With r2SCAN+rVV10, we obtain for a 5-atom Fe cluster on monolayer MoS2 (lowest flat-lying form) (remark: the flat form isn't level) a d_min(Fe-Fe) in the cluster of 2.34 Å, a minimum distance to surface S atoms of 2.19 Å, a sum of the Bader charges of the cluster atoms of 1.70 e, a Σm_Hirshfeld over the cluster atoms (spin only) of 15.9 μB and an adhesion energy relative to the free cluster frozen in its supported geometry (positive = bound) of 4.45 eV.
Calculations on H2 adsorbed on Ru(0001) with an H precoverage of 13.8 nm⁻² (A = 1.02 nm²) with rev-vdW-DF2 (remark: this method missed its lab check on clean surfaces; it may split as it lands) yield an adsorption energy difference from the bare surface (positive if weaker) of 0.29 eV.
With rev-vdW-DF2, we obtain for the reaction BCl* → B* + Cl* on Mo(110) a d(B–Cl) at the transition state for the bond being cleaved of 2.20 Å, an abs(ν_imag) at the TS, rigid slab of 184 cm^-1, a net Bader charge of the adsorbate at the transition state of -0.99 e and an E_ZPE(TS) − E_ZPE(IS) of -0.01 eV.
With r2SCAN+rVV10, we obtain for one HF molecule in densified vitreous SiO2 (saddle point at a single cell's diffusion bottleneck, in an Si10O10 ring, centered 2.1 Å from the closest atom of the guest-free glass, closest contact d(H–O) = 1.61 Å) (remark: the glass is a bond-switching model) a net molecular charge (Bader) of -0.05 e, an intramolecular bond length of 0.954 Å, a max. atomic displ. (host atoms) of 0.37 Å and a strain energy stored in the glass of 0.38 eV.
With ωB97M-V//ωB97X-D3(BJ), we obtain for SiH2Si⁺ formation from gas-phase Si2H3 (e⁻ + Si2H3 → SiH2Si⁺ + H + 2e⁻) (parent molecule: disilenyl radical) (remark: not checked against measurements) a thermochemical threshold E_th(0 K) of 10.46 eV.
With scalar-relativistic r2SCAN, we obtain for the He + Ge system (two neutral atoms in free space) (μ < 0 if Ge is δ−, lowest-energy electronic solution found) a μ(R = 0.7 Å) of -2.35 D, a μ(R = 0.8 Å) of -2.31 D, a μ(R = 0.9 Å) of -2.22 D, a μ(R = 1 Å) of -2.10 D, a μ(R = 1.1 Å) of -1.96 D and a μ(R = 1.2 Å) of -1.80 D.
Calculations on the transition state of the gas-phase ligand exchange BBr3 + Al(CH3)3 → BBr2CH3 + Al(CH3)2Br (singlet path) with ωB97X-D3(BJ) yield a d(B–Br) of the breaking bond of 1.96 Å, a B-Br Mayer bond order (breaking bond) of 1.09, a d(Al–C) of the breaking bond of 2.00 Å, an Al-C Mayer bond order (breaking bond) of 0.89, a distance between the B and C atoms of the bond being made of 2.55 Å and a BO_Mayer(B–C) of the forming bond of 0.22.
With r2SCAN-D4//ωB97X-D3(BJ), we obtain for the electron-induced heterolytic cleavage SO2(OH) → SO(OH)⁺ + O⁻ in the gas phase (remark: not checked against measurements) a thermochemical threshold E_th(0 K) of 11.43 eV.
With r2SCAN+rVV10, we obtain for the reaction Si-O + NH3 → Si-NH2 + H-O of one molecule with one Si-O bond in amorphous silicon oxyfluoride (SiOF) whose F atomic fraction is 7% (represented by Si36F8O68) (single typical site: bond length 1.62 Å, Si under attack with 4 O neighbors, departing O with 2 Si neighbors and a bond angle of 141°) (remark: the glass is a bond-switching model) a calculated Γ-point band gap of the cell before the molecule is introduced of 6.42 eV, a calculated E_g(Γ) of the cell in the reactant complex of 4.62 eV, a calculated HOMO–LUMO gap of the transition-state cell at Γ of 5.03 eV and a calculated E_g(Γ) of the product cell of 5.65 eV.
Calculations on the reaction P-O + HCl → P-Cl + H-O of one molecule with one P-O bond in phosphosilicate glass with one P to eight Si (modelled as Si32P4O74) (at one 1.6 Å bond picked for a low transition state, with the attacked P bonded to 4 O, and the leaving O to 2 P at an angle of 133° to the bond) with PBE0-D3(BJ) on r2SCAN+rVV10 geometries (remark: the same calculation in r2SCAN+rVV10 missed its lab check on reaction energies; the glass is a bond-switching model) yield an energy change on reaction, starting from the free gas and the gas-free glass (negative when favoured) of 0.87 eV.
Calculations on an unsupported (110) film with a thickness of 0.63 nm, made of cubic RuAl (Pm-3m, #221) (3-atomic-layer slab, ordered Cl adsorption on the top side at a coverage of 7.9 × 10¹⁴ atoms/cm²) with r2SCAN (remark: magnetic here, unlike the bulk, perhaps spuriously; functionals differ widely on its moments) yield a N(E_F) per atom of the conductor of 0.551 states/(eV atom).
With r2SCAN-D4//ωB97X-D3(BJ), we obtain for the gas-phase dissociative ionization e⁻ + GeMe2Et → GeMeEt + CH3⁺ + 2 e⁻ (remark: not checked against measurements) a thermochemical threshold E_th(0 K) of 12.21 eV.
Calculations on SnS-type monolayer SnS (geometry optimization started from a polar phase) with PBEsol (remark: not checked against measurements) yield a lattice parameter in the armchair direction of 4.088 Å, an a_zigzag of 4.045 Å, an out-of-plane distance Δz between the two surface atomic planes of 2.83 Å, a polar displacement of the metal atoms along the armchair direction of 0.146 Å, a 2D polarization (in-plane) of 138 pC/m and a metal-ion effective charge averaged over its polar off-centering of 4.9 e.
Calculations on an O atom (bonded to 2 In and 2 Ga; 3.84 Å from the defect) at interstitial H (charge -1; as a hydroxyl; nearest metals Ga at 2.4 Å, Ga at 2.7 Å, In at 2.7 Å, Ga at 2.9 Å and Ga at 3.6 Å) in amorphous indium-gallium oxide (1:5 In:Ga) with r2SCAN (remark: such values missed their lab check; a learned potential made the glass; metals trap two of the electrons, and in HSE06 such forms are almost never as stable as charge +1; includes a lasting rearrangement of the glass) yield a ¹⁷O C_Q of -3.23 MHz and an electric field gradient asymmetry parameter of 0.63.
Calculations on an O atom (neighbours In at 2.08 Å (which has 6 O), In at 2.14 Å (5 O), In at 2.15 Å (5 O), In at 2.63 Å (5 O); 2.65 Å from the defect) at an O vacancy (charge 0; the missing O was bonded to 3 In; nearest metals In at 1.8 Å, In at 1.8 Å, In at 2.1 Å, Ga at 3.6 Å and Zn at 3.7 Å) in amorphous indium gallium zinc oxide with an atomic ratio of In:Ga:Zn = 3:1:2 with r2SCAN (remark: not checked against measurements; a learned potential made the glass; with the core hole its sign may differ) yield an initial-state oxygen 1s core-electron binding energy minus its mean value in the film without defects of 0.31 eV and an initial-state oxygen 1s core-electron binding energy minus that of the same atom without the defect of 0.30 eV.
Calculations on gaseous IrClBr3 (name: tribromochloroiridium) with PBE0-D3(BJ)//ωB97X-D3(BJ) (remark: not checked against measurements; a ground state's spin is unsure) yield an ionisation energy (vertical) of 9.02 eV, an adiabatic IP of 8.75 eV, a vertical electron affinity EA_v of 3.40 eV and an electron affinity E(optimized neutral) − E(optimized anion) of 4.35 eV.
Calculations on SiI3OC(CH3)(CHC(CH3)(O))* → acac* + SiI3* on the Si-terminated CoSi2(111) surface (acac: acetylacetonate) with harmonic transition-state theory on r2SCAN+rVV10//rev-vdW-DF2 (remark: the same calculation in rev-vdW-DF2 missed its lab check on barriers; only an estimate, as no saddle converged) yield a log10 of the reverse rate coefficient in s⁻¹ per surface site at 300 °C, for unit coverages of the reacting species of -0.7 and a reactive sticking coefficient at 300 °C (log10) of 0.0.
With B3LYP-D4/C-PCM, we obtain for the aqueous cleavage of the Mo-O bond of MoO2(OH)-OMoO2OH (a cluster model of MoO3) by HCl (3 further explicit waters, etchant at 1 mol/L, its parts already together, a path on which the metal first binds the new group) (remark: this method missed its lab check; the metal has fewer neighbors than in many solids, so may react far more easily than its film; the metal may hold too few waters; ωB97M-V's barriers on metals are below measured ones; forms with a further bridge, which can be much lower, were left out) a Gibbs free energy at 25 °C of the upper point relative to the lower point (points taken from the ωB97M-V barrier) of 84.2 kJ mol⁻¹.
Calculations on iridium cluster (n = 5) on a bare monoclinic-phase HfO2(-111) substrate (most stable isomer lying flat on the surface) with r2SCAN+rVV10 (remark: the flat form isn't level) yield a d_min(Ir-Ir) in the cluster of 2.36 Å, a minimum distance to surface O atoms of 1.94 Å, a sum of the Bader charges of the cluster atoms of -0.17 e, a Σm_Hirshfeld over the cluster atoms (spin only) of 4.8 μB and an adhesion energy relative to the free cluster frozen in its supported geometry (positive = bound) of 7.51 eV.
Calculations on the reaction Ir(MeCp)(cod)(g) + 28 HCOOH(g) → Ir(s) + 42 CO(g) + 47/2 H2(g) + 14 H2O(g) (cod: 1,5-cyclooctadiene) with rev-vdW-DF2 (remark: this method missed its lab check, putting depositions too far uphill) yield a ΔE_rxn (electronic) of 45.69 eV, a reaction free energy at 200 °C with each gas at 1 bar of 4.10 eV, a reaction free energy at 300 °C with each gas at 1 bar of -3.07 eV and a reaction free energy at 400 °C with each gas at 1 bar of -10.27 eV.
Calculations on the Cu + Cd system (two neutral atoms in free space) (lowest-energy electronic solution found) with scalar-relativistic r2SCAN yield a relative energy E_rel of the second-lowest vs. the lowest electronic configuration found at 0.4 Å of 0.18 eV, a relative energy E_rel of the second-lowest vs. the lowest electronic configuration found at 0.45 Å of 0.27 eV, a relative energy E_rel of the second-lowest vs. the lowest electronic configuration found at 0.5 Å of 0.02 eV, a relative energy E_rel of the second-lowest vs. the lowest electronic configuration found at 0.7 Å of 0.73 eV, a relative energy E_rel of the second-lowest vs. the lowest electronic configuration found at 0.8 Å of 0.14 eV and a relative energy E_rel of the second-lowest vs. the lowest electronic configuration found at 0.9 Å of 0.70 eV.
Calculations on gaseous Ca(OH) (name: hydroxocalcium) with binary-encounter-Bethe (BEB) theory on Hartree-Fock orbitals with an ωB97M-V threshold (remark: not checked against measurements) yield a σ_ion (total, electron impact, 8 eV) of 1.97 Å², a σ_ion (total, electron impact, 10 eV) of 2.98 Å², a σ_ion (total, electron impact, 12 eV) of 3.69 Å², a σ_ion (total, electron impact, 15 eV) of 4.63 Å², a σ_ion (total, electron impact, 20 eV) of 5.65 Å² and a σ_ion (total, electron impact, 30 eV) of 6.50 Å².
With HSE06, we obtain for wurtzite Al0.75Sc0.25N with 16.7% La on the cation sublattice (zero stress, one Al28Sc12La8N48 special quasirandom structure (SQS), single-domain) (remark: the same calculation in r2SCAN+rVV10 missed its lab check) a piezoelectric tensor component d33 of 17.4 pm/V, a piezoelectric tensor component d31 of -7.5 pm/V, a piezoelectric tensor component d15 of -7.4 pm/V and an effective piezoelectric coefficient d33,f of a clamped film along c of 9.36 pm/V.
With HSE06, we obtain for an O vacancy near the interface between monoclinic HfO2(001) and amorphous SiO2, HfO2 on top (z = 0.2 Å into m-HfO2, with z = 0 at interface 1) (remark: one site in one model; this method missed its lab check) a thermodynamic transition level ε(0/-1) referenced to the valence band maximum of monoclinic HfO2 of 5.32 eV and a thermodynamic transition level ε(-1/-2) referenced to the valence band maximum of monoclinic HfO2 of 5.57 eV.
Calculations on a Ga atom (bonded to 5 O; to 4 O without the defect; 3.25 Å from the defect) at an O vacancy holding one H (charge -1; as H on metal; the missing O was bonded to 2 In and 1 Zn; nearest metals Zn at 1.4 Å, Ga at 1.5 Å, In at 2.4 Å, Zn at 2.9 Å and Zn at 3.5 Å) in amorphous InGaZnO4 (cooled at 3 K/ps) with r2SCAN (remark: such values missed their lab check; a learned potential made the glass; metals trap two of the electrons, and in HSE06 such forms are almost never as stable as charge +1) yield a ⁷¹Ga quadrupolar coupling constant C_Q of 12.2 MHz and an electric field gradient asymmetry parameter of 0.68.
With r2SCAN ΔSCF, we obtain for an O atom (of a hydroxyl; neighbours Zn at 1.99 Å (which has 4 O), Zn at 2.02 Å (4 O), Zn at 2.14 Å (4 O); H at 0.966 Å; 0.97 Å from the defect) at interstitial H (charge -1; as a hydroxyl; nearest metals Zn at 2.5 Å, Zn at 2.5 Å, Zn at 2.5 Å, Ga at 3.2 Å and Ga at 3.2 Å) in amorphous indium gallium zinc oxide with an atomic ratio of In:Ga:Zn = 1:2:1 (remark: a learned potential made the glass; metals trap two of the electrons, and in HSE06 such forms are almost never as stable as charge +1; includes a lasting rearrangement of the glass; without the cell's charged background, about 0.2 eV higher per unit of positive charge) a ΔBE(O 1s) relative to the O mean in the defect-free film of 1.64 eV.
With HSE06, we obtain for chromium at the germanium position in zinc-blende GeSi (remark: unreliable, as a larger cell changes the relaxation energy greatly; this method missed its lab check on levels) a mean energy of the phonons coupled to hole capture by a centre of charge -1 of 27 meV.
With r2SCAN, we obtain for Zr on Al's site in alpha-Al2O3 (R-3c) (in its lowest form at each charge) (remark: the supercell may bias an open shell's anisotropy; not checked against measurements) a dE_f/dε for biaxial strain in the (001) plane, tension positive, q = 0 of -359 meV/%, a lowest slope of formation energy vs. tensile strain among defect orientations, uniaxial stress along [100], charge 0 of -135 meV/% and a dE_f/dε for uniaxial stress ∥ [100] (ε > 0 in tension, q = 0, max. over orientations) of -116 meV/%.
Calculations on the gas-phase reaction HfCl3Br → HfCl2Br + Cl with CCSD(T)//PBE0-D3(BJ) (remark: not checked against measurements) yield a bond dissociation enthalpy at 298 K of 500.9 kJ mol⁻¹.
With ωB97M-V/C-PCM//B3LYP-D4, we obtain for the aqueous cleavage of the Si-C bond of Si(OH)3-CH2SiH3 (a cluster model of SiC or SiCO) by HF2⁻ (2 further explicit waters, etchant at 1 mol/L, associative path) (remark: this method missed its lab check) a Gibbs energy change ΔG for forming the prereaction complex from the separated reactants at 25 °C of 4.9 kJ mol⁻¹, a ΔG‡(TS1) vs. separated reactants (Si–F formation, 25 °C) of 54.9 kJ mol⁻¹, a Gibbs free energy of the intermediate (adduct) relative to the separated reactants at 25 °C of 34.6 kJ mol⁻¹, a Gibbs energy at 25 °C of the second transition state, where the Si–C bond is cleaved and hydrogen is transferred, referenced to infinitely separated reactants of 141.5 kJ mol⁻¹ and a ΔG(separated reactants → product complex) at 25 °C of -81.4 kJ mol⁻¹.
Calculations on the splitting of Al(CH3O)I* into AlI* and CH3O* on the Al3Ta(110) surface with aluminum as the outermost layer with harmonic transition-state theory on optB88-vdW//rev-vdW-DF2 (remark: the same calculation in rev-vdW-DF2 missed its lab check on barriers; the saddle has no imaginary mode on a rigid slab) yield a log10 k_fwd (s⁻¹) at 200 °C of 4.9, a log10 k_fwd (s⁻¹) at 300 °C of 6.2 and a log10 k_fwd (s⁻¹) at 400 °C of 7.1.
With ωB97M-V/SMD//B3LYP-D4 with no outer waters, we obtain for the monocation [Pt(OH)3(H2O)3]⁺ in water solution (singlet state, octahedral geometry) a Pt-OH bond order (Wiberg) of 0.62 and a Wiberg bond index (WBI) of the Pt–water bond of 0.27.